| formula | space group | system | functional | remark | result |
|---|---|---|---|---|---|
| one Pb atom on free-standing monolayer 1H-MoS2 with two neighbouring empty S columns | - | - | RPBE on r2SCAN+rVV10 geometries | the same calculation in r2SCAN+rVV10 missed its lab check | depth of the deepest binding site below the free-atom energy (positive if bound) 2.61 eV; E_TS (through-sheet penetration, free atom = 0) 1.34 eV; energy at the most stable site relative to an adatom on the pristine sheet -2.01 eV; ΔE_TS for passing through the sheet (ref. adatom on pristine sheet) 1.93 eV |
| cubic Mo | Im3̄m, No. 229 | C-P pair (interstitial C and P on Mo's site), supercell: 108 sites, separation: 2.76 Å, shared host neighbors: none, Mo neighbors of C: 5 | PBEsol on rescaled r2SCAN geometries | not checked against measurements; the interaction reaches far, so further shells and periodic images may matter | binding energy of the complex (positive if association is favoured) -0.592 eV |
| Ru | P63/mmc | Cu-Cl pair (Cu on Ru's site and Cl off-centre on a vacant Ru site), 96-site supercell, 3.50 Å apart, on lattice sites 3.79 Å apart, sharing 2 host neighbours, Cl beside 3 Ru | RPBE on rescaled r2SCAN geometries | the same calculation in r2SCAN missed its lab check on indium's pairs in Cu and Ag; may include binding to the vacancy beside Cl | binding energy of the complex (positive if association is favoured) 0.016 eV |
| one scandium atom on an unsupported, defect-free monolayer of 1T-PtS₂ | - | - | HSE06+rVV10 on r2SCAN+rVV10 geometries | the same calculation in r2SCAN+rVV10 missed its lab check; at its deepest site the atom has taken the place of one Pt, which it pushed off | depth of the deepest binding site below the free-atom energy (positive if bound) 5.77 eV |
| cubic Al | Fm3̄m, No. 225 | Cu-F pair (Cu on Al's site and F off-centre on a vacant Al site), 108-site cell, d_pair = 3.36 Å, site-to-site distance 4.88 Å, 2 host neighbors in common, CN(F–Al) = 3 | PBEsol on rescaled r2SCAN geometries | the same calculation in r2SCAN missed its lab check on indium's pairs in Cu and Ag; may include binding to the vacancy beside F; may not be converged with the k-mesh | binding energy of the complex (positive if association is favoured) 0.010 eV |
| isolated In atom on suspended defect-free graphene, strained 6% biaxially in tension | - | - | RPBE on r2SCAN+rVV10 geometries | the same calculation in r2SCAN+rVV10 missed its lab check | depth of the deepest binding site below the free-atom energy (positive if bound) 0.89 eV; E_TS (through-sheet penetration, free atom = 0) 8.52 eV |
| cubic Cu | Fm3̄m, No. 225 | Co-H pair (Co on Cu's site and interstitial H), cell with 108 lattice sites, defect–defect distance 1.82 Å, 4 bridging host atoms, H 5-fold coordinated to Cu | DFT-r2SCAN | not checked against measurements; a lower filling of the d orbitals may be missing | binding energy of the complex (positive if association is favoured) 0.092 eV |
| NiAl | Pm-3m | H-O pair (interstitial H and O off-centre on a vacant Ni site), CsCl type structure, 108-site supercell, 2.09 Å apart, sharing no host neighbours, H beside 1 Ni, O beside 4 Al and 1 Ni | RPBE on rescaled r2SCAN geometries | not checked against measurements; the lone H has another site of nearly the same energy; may include binding to the vacancy beside O | binding energy of the complex (positive if association is favoured) 0.211 eV |
| one C atom on free-standing graphene with a four-atom hole (one C and its three neighbours) | - | - | r2SCAN+rVV10 | barely checked against measurements | energy released on binding the free atom at its most stable site 8.51 eV; energy relative to an adatom on the pristine sheet, at its deepest site -7.51 eV |
| one Cl atom on free-standing graphene with a divacancy | - | - | HSE06-D3(BJ) on r2SCAN+rVV10 geometries | barely checked against measurements | energy released on binding the free atom at its most stable site 1.33 eV; deepest-site energy with respect to half a Cl₂ molecule -0.01 eV; energy relative to an adatom on the pristine sheet, at its deepest site -0.65 eV |
| one S atom on free-standing graphene with a 21.8° tilt boundary of pentagons and heptagons | - | - | rev-vdW-DF2 on r2SCAN+rVV10 geometries | barely checked against measurements; a lower site may be missing | energy released on binding the free atom at its most stable site 1.31 eV; energy relative to an adatom on the pristine sheet, at its deepest site -0.47 eV |
| one calcium atom on an unsupported 1H-WSe₂ monolayer with two neighbouring selenium vacancies on the upper side | - | - | HSE06+rVV10 on r2SCAN+rVV10 geometries | the same calculation in r2SCAN+rVV10 missed its lab check | depth of the deepest binding site below the free-atom energy (positive if bound) 3.41 eV; E_TS (through-sheet penetration, free atom = 0) 1.80 eV; energy at the most stable site relative to an adatom on the pristine sheet -2.66 eV; ΔE_TS for passing through the sheet (ref. adatom on pristine sheet) 2.55 eV |
| Ga adatom on free-standing 1H-MoSe₂ monolayer with a MoSe_6 vacancy, one Mo removed with all six nearest Se | - | - | HSE06+rVV10 on r2SCAN+rVV10 geometries | the same calculation in r2SCAN+rVV10 missed its lab check; the empty opening is metastable | depth of the deepest binding site below the free-atom energy (positive if bound) 5.40 eV; energy at the most stable site relative to an adatom on the pristine sheet -4.05 eV |
| orthorhombic NiSi | Pnma, No. 62 | Pt-C pair (Pt on Ni's site and C off-centre on a vacant Ni site), structure type: MnP, supercell size: 96 sites | PBEsol on rescaled r2SCAN geometries | not checked against measurements; may include binding to the vacancy beside C; the interaction reaches far, so further shells and periodic images may matter | binding energy of the lowest-energy configuration found (positive = attractive) 0.254 eV |
| one Se atom on a free-standing graphene sheet with a 21.8° pentagon–heptagon tilt boundary | - | - | r2SCAN+rVV10 | barely checked against measurements | energy released on binding the free atom at its most stable site 0.81 eV |
| one tantalum atom on an unsupported, defect-free monolayer of 1T-PtSe₂ | - | - | rev-vdW-DF2 on r2SCAN+rVV10 geometries | the same calculation in r2SCAN+rVV10 missed its lab check; may not be converged; at its deepest site the atom has taken the place of one Pt, which it pushed off | depth of the deepest binding site below the free-atom energy (positive if bound) 7.39 eV |
| tetragonal CuAl₂ | I4/mcm, No. 140 | Ru-C pair (Ru on Cu's site and interstitial C), θ structure, 96-site cell, d = 3.92 Å, 1 host atom neighbouring both, C with 4 Al neighbours | DFT-r2SCAN | not checked against measurements; may not be converged with the k-mesh | binding energy of the complex (positive if association is favoured) 0.055 eV |
| Na on free-standing pristine 1L 1H-WSe₂ under +4% biaxial strain (tensile) | - | - | rev-vdW-DF2 on r2SCAN+rVV10 geometries | the same calculation in r2SCAN+rVV10 missed its lab check | depth of the deepest binding site below the free-atom energy (positive if bound) 1.08 eV; E_TS (through-sheet penetration, free atom = 0) 2.99 eV |